{"compound": "MoSSe", "space_group": "Pnma", "method": "HSE06@PBE", "calculated smallest direct gap [eV]": 1.767}
{"compound": "2H-lead(II) iodide", "space_group": "P3̄m1", "system": "two-dimensional crystal, 3 layers", "method": "HSE06@PBE", "calculated smallest direct gap [eV]": 2.958, "lab value": "bulk PbI2 (P-3m1): band gap = 2.32 eV (298 K, direct)"}